* gas-phase ligand-exchange reaction RhCl3 + SiH(CH3)3 → RhHCl2 + SiCl(CH3)3: ωB97M-V//ωB97X-D3(BJ) (remark: not checked against measurements; a ground state's spin is unsure) activation enthalpy at 298 K (from separated reactants, singlet path) -130.4 kJ/mol
* gas-phase conversion of SiBr3Cl to SiBr2Cl2 via protonolysis by HCl with release of HBr: PBE0-D3(BJ)//ωB97X-D3(BJ) (remark: the same calculation in ωB97M-V missed its lab check on activation energies) activation enthalpy at 298 K (from separated reactants, singlet path) 145.3 kJ/mol
* gas-phase conversion of MoCl5 to Mo(PH2)Cl4 via protonolysis by PH3 with release of HCl: r2SCAN-D4//ωB97X-D3(BJ) (remark: the same calculation in ωB97M-V missed its lab check on activation energies) activation enthalpy at 298 K (from separated reactants, doublet path) 48.9 kJ/mol
* Nb(CH3O)4(HCHO) + CH4 abstraction channel of the gas-phase Nb(CH3O)5 + CH3 reaction: PW6B95-D3(BJ)//ωB97X-D3(BJ) (remark: the same calculation in ωB97M-V missed its lab check on activation energies) activation enthalpy at 298 K (from separated reactants, doublet path) 26.5 kJ/mol
* gas-phase ligand-exchange reaction TaH3(CH3O)2 + AlH3 → TaH4(CH3O) + AlH2(CH3O): PW6B95-D3(BJ)//ωB97X-D3(BJ) (remark: not checked against measurements; the saddle lies below the separated products) activation enthalpy at 298 K (from separated reactants, singlet path) -89.9 kJ/mol
* gas-phase ligand-exchange reaction GeH4 + SiCl4 → GeH3Cl + SiHCl3: ωB97M-V//ωB97X-D3(BJ) (remark: not checked against measurements) activation enthalpy at 298 K (from separated reactants, singlet path) 202.0 kJ/mol
* the gas-phase protolysis Ga(C2H5)2(CH3O) + CH3OH → Ga(C2H5)(CH3O)2 + C2H6: ωB97M-V//ωB97X-D3(BJ) (remark: this method missed its lab check on activation energies) activation enthalpy at 298 K (from separated reactants, singlet path) 45.9 kJ/mol
* gas-phase ligand-exchange reaction SiHF3 + SiH4 → SiH2F2 + SiH3F: PBE0-D3(BJ)//ωB97X-D3(BJ) (remark: not checked against measurements) activation enthalpy at 298 K (from separated reactants, singlet path) 167.0 kJ/mol
* the gas-phase abstraction Rh(EtCp)(cod) + CH3 → Rh(cyclo[C(CH2CH2)CHCHCHCH])(cod) + CH4, cod: 1,5-cyclooctadiene: r2SCAN-D4//ωB97X-D3(BJ) (remark: the same calculation in ωB97M-V missed its lab check on activation energies) activation enthalpy at 298 K (from separated reactants, doublet path) 40.4 kJ/mol
* gas-phase reaction MoCp2 + Si(OH)(CH3)(OSiH3)2 → MoH(OSi(CH3)(OSiH3)2)Cp2, second reactant: a molecular model of a silanol beside a methyl; surface modeled: a low-k organosilicate: r2SCAN-D4//ωB97X-D3(BJ) (remark: not checked against measurements) activation enthalpy at 298 K (from separated reactants, triplet path) 56.9 kJ/mol
* the gas-phase protolysis BBr2OCH3 + CH3OH → BBr(OCH3)2 + HBr: PW6B95-D3(BJ)//ωB97X-D3(BJ) (remark: the same calculation in ωB97M-V missed its lab check on activation energies) activation enthalpy at 298 K (from separated reactants, singlet path) 6.0 kJ/mol
* Ta(CH3)3Cl + GeH3Cl abstraction channel of the gas-phase Ta(CH3)3Cl2 + GeH3 reaction: PW6B95-D3(BJ)//ωB97X-D3(BJ) (remark: the same calculation in ωB97M-V missed its lab check on activation energies; a structure keeps a stray imaginary mode; strong spin-orbit coupling is left out) activation enthalpy at 298 K (from separated reactants, doublet path) 16.7 kJ/mol